Simulation summary

OH-terminated α-cristobalite SiO₂(101) bearing 4.9 single Si–OH groups per square nanometer, surface O atom (bonded to H and Si, and to Hf of the adsorbate; donating an H bond to O; level with the adsorbate-free surface's top heavy atom) beside the adsorbed product of the step O-HfBr3* + H2S → O-HfBr2(SH)* + HBr (earlier: HfBr4 binds at O-H and loses Br as HBr), coverage 0.61 per nm² by r2SCAN on r2SCAN+rVV10 geometries (remark: the product may have lower forms) → O Bader charge (ground state) -1.49 e, Q_Bader of O (final state, incl. core-hole charge) -0.94 e
hydroxylated monoclinic HfO₂(-111) surface (2.3 terminal OH/nm², 2.3 bridging OH/nm²), O atom (in C6H18HfN3O3; bonded to H and O; donating an H bond to O) of the adsorbed product of the step O-Hf(NMe2)3* + O3 → O-Hf(NMe2)2(NMeCH2-OOOH)* (earlier: Hf(NMe2)4 binds at O-H and loses NMe2 as HNMe2), coverage 0.76 per nm² by r2SCAN on r2SCAN+rVV10 geometries (remark: the product may have lower forms) → O Bader charge (ground state) -0.59 e
α-Al2O3 (R-3c), Ga on Al's site, charge 0, atom: O with 3 Al at 1.85 to 1.97 Å and 1 Ga at 1.90 Å, 1.9 Å from the defect by DFT (r2SCAN) → net Bader charge on O in the ground state -1.57 e, defect-induced change in the Bader charge on oxygen 0.11 e